Task: estimate the optB88-vdW//rev-vdW-DF2 result for adsorbed SiH₂I₂ on Si-terminated TaSi₂(101̄2) carrying 6.5 pre-adsorbed I per nm² (1.53 nm² cell) (remark: the same calculation in rev-vdW-DF2 missed its lab check on clean surfaces; the surface itself rearranges; an adsorbed state may be short-lived; it may split as it lands; the search may have missed a lower arrangement of the layer).
Answer: binding energy to the surface (negative if bound) -0.59 eV

Task: estimate the DFT (LDA) result for anatase TiO2 with 1 Sc for Ti and 1 interstitial Li in 16 formula units (lowest arrangement found, stress-free, space group Pmm2, the ideal anatase cell's axes a ≤ b) (remark: the same calculation in PBEsol on the r2SCAN+rVV10 structure missed its lab check).
Answer: optical dielectric constant along the a axis 6.67, relative permittivity at optical frequencies for E ∥ b 6.61 and cc component of the high-frequency dielectric tensor ε_∞ 6.06

Q: What does DD-RSH-CAM give for a Pb substitutional on Cd (PbCd) in wurtzite cadmium sulfide (remark: spin-orbit coupling matters here, and is left out)?
A: The charge-state transition level (+/2+) referenced to the VBM is 0.93 eV, the charge-state transition level (+/2+) under the CBM is 1.88 eV, the charge-state transition level (0/+) referenced to the VBM is 1.28 eV and the charge-state transition level (0/+) under the CBM is 1.53 eV.

Task: estimate the DFT-PBEsol result for Ti diffusion along the Σ5 (001) twist grain boundary in fcc Rh (remark: the same calculation in r2SCAN missed its lab check).
Answer: energy penalty for substitutional occupancy by Ti relative to its most stable state there 0.00 eV and ΔE(Ti_Rh–V_Rh) vs. the lowest-energy Ti configuration there 1.32 eV

Q: What does RPBE//r²SCAN+rVV10 give for the etch step (*N)SiF3 + HF(g) + H2O(g) → *NH + H2O(g) + SiF4(g) (HF breaking the last Si-N back bond, with H2O as the proton's relay; once the site has reacted with 2 HF) on β-Si₃N₄(0001) with F and NH coverages of 6.0 and 6.0 nm⁻² (1.50 nm² cell) (remark: not checked against measurements)?
A: The E_coads (both molecules before reaction, negative when bound) is -0.36 eV, the reaction energy from separated reactants to separated products is -1.35 eV, the final-state energy relative to the separated reactants (products still adsorbed) is -1.25 eV and the combined desorption energy of the two volatile products is -0.10 eV.

Task: estimate the hybrid DFT (HSE06) result for a Sc substitutional on Si paired with a C vacancy (ScSi–VC) in 4H-silicon carbide in P6₃mc, hexagonal (4H polytype, charge 0, spin 1/2, on the hexagonal site of C and the quasi-cubic site of Si, about Cs symmetry, nucleus: Si with 3 C at 1.86 to 1.88 Å, with the most spin) (remark: the isotropic part lacks core polarization).
Answer: A_iso(²⁹Si) -217 MHz and ²⁹Si anisotropic hyperfine parameter b (with A∥ = a + 2b) -42.4 MHz

Task: estimate the DFT (r2SCAN) result for polar o-phase (Pca21) ZrO₂ containing uncompensated O vacancies at a site concentration of 3.12% (clamped to the polar phase's (001) plane at -2% biaxial strain, in its own lowest orientation, Zr32O62 cell) (remark: not checked against measurements).
Answer: relative energy (polar Pca2_1 film = 0) -19.5 meV per formula unit

Task: estimate the PBEsol on r²SCAN geometries result for vacancy-mediated Re diffusion in ruthenium monosilicide (RuSi) in Pm3̄m, cubic (on Si's site, paired with a vacancy of Si) (remark: not checked against measurements; may not be converged with the cell's size).
Answer: solute–vacancy binding enthalpy at 0 K (positive when the pair is bound) 0.28 eV

Task: estimate the DFT (r2SCAN) result for an As dangling bond (backed by two Ga) near the interface of Al2O3 on As-terminated GaAs(001) (0.7 Å into the GaAs from interface 1, the upper As-terminated (001) face of GaAs against Al2O3, total charge -1, reaction: As-H + H in a bond of the channel → bare As + H2) (remark: one path at one site in one model; the bonds that change differ from those named; the H2 is bound to the site; an end point may not be fully relaxed; more than one step, with one saddle converged; the path dips below its end; only H's modes are counted, with one too many at the saddle; not checked against measurements).
Answer: change in forward barrier height due to zero-point energy, for hydrogen -0.049 eV, zero-point energy contribution to the forward reaction barrier for deuterium -0.035 eV, ΔE_ZPE,rev (H) -0.083 eV, ZPE correction to the reverse activation energy (D) -0.059 eV, ΔZPE of reaction for H 0.034 eV and reaction-energy shift from zero-point motion for ²H 0.024 eV

Q: What does ωB97X-D3(BJ) give for the transition state for gas-phase ligand exchange between Co(CH₂CHCH₂)(CO)₃ and Al(C₂H₅)₃ to give Co(C₂H₅)(CO)₃ and Al(CH₂CHCH₂)(C₂H₅)₂ (singlet path, step 1 of 2)?
A: The magnitude of the imaginary vibrational frequency is 44 1/cm and the Σq_Hirshfeld (atoms of reactant 1) is 0.19 e.

Task: estimate the HSE06 on r²SCAN geometries result for a Zn atom (bonded to 5 O; 3.17 Å from the defect) at interstitial H (charge -1; as H on metal; nearest metals In at 1.8 Å, Ga at 1.9 Å, Zn at 2.5 Å, Zn at 3.2 Å and In at 3.3 Å) in amorphous indium gallium zinc oxide with an atomic ratio of In:Ga:Zn = 2:1:3 (remark: such values missed their lab check; a learned potential made the glass; usually not the lowest form at this charge; includes a lasting rearrangement of the glass).
Answer: ⁶⁷Zn quadrupolar coupling constant C_Q -26.1 MHz

Task: estimate the result of a mean-field microkinetic model on optB88-vdW//rev-vdW-DF2 (worse than guessing on published processes) for thermal ALD of W on W(110) from WO2Cl2, then HCOOH (doses: 10 Pa for 2 s then 100 Pa for 10 s, with 5 s purges) (remark: this model missed its lab check; saturation is unsure, as dense layers rebuild the surface; no growth of W, with solid C favoured; that may be false, as this functional puts deposition too far uphill).
Answer: net W GPC at 100 °C 0.00 atoms/nm²

Task: estimate the harmonic transition-state theory on RPBE//rev-vdW-DF2 result for the Si₂H₆* → SiH₃SiH₂* + H* step on Si-terminated NiSi₂(111) at a CO precoverage of 7.8 nm⁻² (1.15 nm² cell) (remark: the surface itself rearranges; the layer rearranges into a lower form than its reference; the layer has a lower arrangement that the search missed; counts from the reactant's rearranged layer; the top may be too high, as its layer is in a higher form than the reactant's; the layer is metastable; only an estimate, as no saddle converged; the reactant is unbound in this method, so this means little).
Answer: log10 k_fwd (s⁻¹) at 200 °C 4.5, log10 k_fwd (s⁻¹) at 300 °C 5.8 and log10 k_fwd (s⁻¹) at 400 °C 6.7

Q: What does transition-state theory on HSE06-D3(BJ)//r²SCAN+rVV10 give for the etch step (*O)SiF3 + H(g) → *O• + SiHF3(g) (H• breaking the last Si-O back bond, from the Si side; once the site has reacted with 1 HF) on α-quartz SiO2(0001) with 9.7 geminal silanols per nm² (1.44 nm² cell) (remark: this method missed its lab check on barriers; a lower path may exist; semilocal DFT tends to lower or remove radicals' barriers; the products lie above the transition state)?
A: The log10 of the rate of passage through the TS in s⁻¹ per free site from the gas-phase reactant at 1 Torr and 25 °C is -28.2, the log10 of the rate of passage through the TS in s⁻¹ per free site from the gas-phase reactant at 1 Torr and 250 °C is -13.9 and the log10 of the rate of passage through the TS in s⁻¹ per free site from the gas-phase reactant at 1 Torr and 600 °C is -6.4.

Q: What does DD-PBE0 on HSE06 geometries give for a Ca substitutional on Hf paired with interstitial H (Ca_Hf–Hᵢ) in monoclinic hafnium oxide in P2₁/c, monoclinic (charge 0, spin 1/2, about C1 symmetry, nucleus: H with 1 O at 0.99 Å, 1 Ca at 2.18 Å and 1 Hf at 2.43 Å, part of the defect, 2.99 Å from the atom with the most spin) (remark: this charge is never the stable one)?
A: The ¹H Fermi contact coupling is -0.43 MHz, the ¹H anisotropic hyperfine constant b (A∥ = a + 2b) is 2.12 MHz and the ∫(ρ↑ − ρ↓) dV over the atom's Voronoi cell is 0.000 electrons.

Task: estimate the hybrid DFT (HSE06) result for a Cd substitutional on Zn (CdZn) in ordered Mg₀.₅Zn₀.₅Se in P4̄m2, tetragonal (an ordered alloy, with the pure elements as reservoirs) (remark: not checked against measurements).
Answer: E_form (E_F at midgap) 0.32 eV, favoured charge state with the Fermi energy at the middle of the band gap 0.00 e and formation energy at the VBM for charge state 0 0.32 eV

Q: What does r²SCAN+rVV10 give for the reaction Si-O + HBr → Si-Br + H-O of one molecule with one Si-O bond in amorphous Si₃₆F₈O₆₈ representing fluorosilicate glass (SiOF) with 7 at.% F (at one 1.62 Å bond picked as typical, with the attacked Si bonded to 4 O, and the leaving O to 2 Si at an angle of 142° to the bond) (remark: barely checked against measurements; the glass is a bond-switching model; probably about 0.2 eV too low, to judge by coupled cluster on molecules; the highest of 2 saddles)?
A: The TS energy (relative to the isolated molecule and bare glass) is 1.75 eV and the activation barrier ΔE‡ referenced to the molecule's most stable precursor state at the bond is 2.20 eV.

Task: estimate the TASK on r²SCAN geometries result for AlSb (F-43m) with C on 3.12% of the Sb sites (5.4×10²⁰ cm⁻³) (periodic array of neutral dopants, at the undoped r2SCAN+rVV10 lattice, no spin-orbit coupling) (remark: the same calculation in HSE06 missed its lab check).
Answer: free-hole optical mass m_opt 0.418 mₑ and unscreened plasma frequency 1.33 eV

Q: What does hybrid DFT (HSE06) give for Hf on Si's site near the interface of Hf0.5Zr0.5O2/SiO2 on Si(001) (0.8 Å into the amorphous SiO2 from interface 2, the first interface of SiO2 with Hf0.5Zr0.5O2, at a site bonded to 4 O) (remark: one site in one model)?
A: The net spin magnetic moment in charge state 0 is 0.00 μ_B, the Hf–O bond length, the shortest bond of the Hf atom, in charge state 0 is 1.954 Å and the IAO charge on the hafnium atom (q = 0) is 1.61 e.

Q: What does hybrid DFT (HSE06) give for Mn on As's site in As2Se3 in C2/m (on the 4i site with 6 Se neighbours at a mean 2.68 Å) (remark: this charge state isn't settled)?
A: The nearest-neighbour Mn–Se distance, charge state +1 is 2.48 Å, the off-center distance of the Mn dopant, charge state +1 is 0.15 Å, the nearest-neighbour Mn–Se distance, charge state 0 is 2.48 Å, the off-center distance of the Mn dopant, charge state 0 is 0.13 Å, the nearest-neighbour Mn–Se distance, charge state -1 is 2.65 Å and the off-center distance of the Mn dopant, charge state -1 is 0.11 Å.

Q: What does rev-vdW-DF2 give for a parallel bilayer of MgBr2 on HfSe2 midway between AbC AbC and AbC BcA stacking (sites lettered from the bottom, anions in capitals, strained to a common lattice) (remark: not checked against measurements; sensitive to the choice of valence shells)?
A: The E − E(AbC AbC) is 17.25 meV per unit cell and the interlayer distance between facing atomic planes is 3.314 Å.

Task: estimate the LAK with a full core hole on r²SCAN geometries result for an O atom (neighbours Ga at 1.86 Å (which has 4 O), Zn at 1.94 Å (4 O), Zn at 2.01 Å (4 O), In at 2.32 Å (6 O)) in amorphous indium gallium zinc oxide with an atomic ratio of In:Ga:Zn = 1:1:2 (defect-free, quenched sample 7, 1 eV broadening, energy scale calibrated to ZnO's measured peak) (remark: not checked against measurements; a learned potential made the glass).
Answer: maximum cross-section σ_max of the 1st of 2 O K-edge absorption peaks 1.15 Mb and oxygen K-edge photoabsorption cross section at peak 2 of 2 1.12 Mb

Task: estimate the r²SCAN-D4//ωB97X-D3(BJ) result for the gas-phase abstraction Ir(EtCp)(CO)2 + O → Ir(cyclo[C(CH2CH2)CHCHCHCH])(CO)2 + OH (remark: the same calculation in ωB97M-V missed its lab check on transition metals' reaction enthalpies).
Answer: enthalpy of reaction at 298 K -32.0 kJ mol⁻¹

Task: estimate the PBEsol at r²SCAN's lattice result for a Ti substitutional on Zr paired with interstitial O (Ti_Zr–Oᵢ) in monoclinic zirconia in P2₁/c, monoclinic (charge +1, C1 symmetry).
Answer: O-O bond distance at the defect site 1.377 Å

Q: What does LAK on r²SCAN geometries give for a Zn atom (bonded to 4 O at 1.90 to 2.07 Å) in a-In-Zn-O (cation ratio In:Zn = 1:2) (defect-free, quenched sample 5) (remark: such values missed their lab check; a learned potential made the glass)?
A: The ⁶⁷Zn quadrupolar coupling constant C_Q is 22.8 MHz.

Task: estimate the hybrid DFT (HSE06) result for a Sn substitutional on Y (SnY) in bixbyite yttrium oxide (charge -2, spin 1/2, on the Y site with 6 O at a mean 2.28 Å, about C3 symmetry, nucleus: O with 4 Y at 2.25 to 2.29 Å, 3.83 Å from the atom with the most spin, mean of 3 alike) (remark: this charge is never the stable one).
Answer: smallest-magnitude principal value of the ¹⁷O hyperfine tensor -8.21 MHz, intermediate-magnitude principal value of the ¹⁷O hyperfine tensor -8.44 MHz, ¹⁷O A-tensor eigenvalue of largest magnitude -16.2 MHz and core spin-polarisation contribution to A_iso(¹⁷O) 1.79 MHz

Q: What does r²SCAN+rVV10 with HSE06 band edges give for Bi on Sb's site in AlSb in F-43m (with the pure elements as reservoirs) (remark: not checked against measurements)?
A: The E_form (E_F at midgap) is 0.55 eV and the favoured charge state with the Fermi energy at the middle of the band gap is 0.00 e.

Task: estimate the G0W0@ωB97X-D3(BJ)//ωB97X-D3(BJ) result for gaseous ScCl2(OSiMe3) (name: dichloro(trimethylsiloxo)scandium) (remark: not checked against measurements).
Answer: binding energy of occupied level 1, counted from the highest, with levels of like energy grouped 10.9 eV, binding energy of occupied level 2, counted from the highest, with levels of like energy grouped 11.5 eV, binding energy of occupied level 3, counted from the highest, with levels of like energy grouped 11.8 eV, binding energy of occupied level 4, counted from the highest, with levels of like energy grouped 12.2 eV, binding energy of occupied level 5, counted from the highest, with levels of like energy grouped 12.7 eV and binding energy of occupied level 6, counted from the highest, with levels of like energy grouped 12.8 eV

Task: estimate the ωB97M-V/SMD//B3LYP-D4 result for HF₂⁻-mediated Mo–O bond scission in the MoO₃ model cluster MoO₂(OH)-OMoO₂OH in water (4 further explicit waters, etchant at 1 mol/L, a path on which the metal first binds the new group) (remark: this method missed its lab check; includes the metal's uptake of water; the metal may hold too few waters; forms with a further bridge, which can be much lower, were left out).
Answer: ΔG of INT3 vs. separated reactants (bond intact, new ligand other than H2O on the metal, 25 °C) -36.4 kJ mol⁻¹, ΔG(isolated reactants → Mo–O cleavage TS4) at 25 °C -15.1 kJ mol⁻¹ and Gibbs free energy change from the separated reactants to the product complex at 25 °C -43.5 kJ mol⁻¹

Task: estimate the DFT (r2SCAN) result for an interfacial Ge dangling bond (Si₂Ge back-bonds) at SiO₂ on unstrained Si₀.₂₅Ge₀.₇₅(001) (0.9 Å into the Si0.25Ge0.75 from interface 1, total charge 0, reaction: Ge• + HF → Ge-F + H) (remark: one path at one site in one model; the released atom ends up bonded, not free; an end point may not be fully relaxed; the products have a lower arrangement; only H's modes are counted; not checked against measurements).
Answer: change in forward barrier height due to zero-point energy, for hydrogen -0.207 eV, zero-point energy contribution to the forward reaction barrier for deuterium -0.146 eV, ΔE_ZPE,rev (H) -0.105 eV, ZPE correction to the reverse activation energy (D) -0.074 eV, ΔZPE of reaction for H -0.102 eV and reaction-energy shift from zero-point motion for ²H -0.072 eV

Task: estimate the LAK ΔSCF on r²SCAN geometries result for amorphous indium gallium zinc oxide with an atomic ratio of In:Ga:Zn = 10:1:1 (defect-free) (remark: such values missed their lab check; a learned potential made the glass).
Answer: mean over 7 quenched samples of the change in the mean E_B(O 1s) − E_B(Ga 2p) relative to crystalline β-Ga₂O₃ -0.45 eV, change in the average O 1s minus Ga 2p core-level binding-energy separation with respect to crystalline β-Ga₂O₃, lowest value among 7 quenched samples -0.56 eV, change in mean BE difference (O 1s minus Ga 2p) relative to crystalline β-Ga₂O₃, upper extreme of 7 quenched samples -0.33 eV, spread (1 SD) of the change in the mean O 1s − Ga 2p core-level binding energy separation among 7 quenched structures 0.09 eV, sample-minus-crystalline In₂O₃ shift in the mean O 1s − In 3d binding-energy difference, averaged over 7 quenched samples -0.09 eV and shift in mean E_B(O 1s) − E_B(In 3d) with respect to crystalline In₂O₃, lowest of 7 quenched samples -0.15 eV

Task: estimate the DFT (r2SCAN) result for an O atom (bonded to 1 In, 1 Ga and 2 Zn; 3.04 Å from the defect) at an O vacancy (charge 0; the missing O was bonded to 3 In; nearest metals In at 1.8 Å, In at 2.0 Å, In at 2.5 Å, Zn at 3.4 Å and Ga at 3.5 Å) in amorphous indium gallium zinc oxide with an atomic ratio of In:Ga:Zn = 2:3:1 (remark: such values missed their lab check; a learned potential made the glass; the sign means little, as η is near 1).
Answer: ¹⁷O quadrupole coupling constant (C_Q) -1.96 MHz and quadrupolar asymmetry parameter η_Q 0.90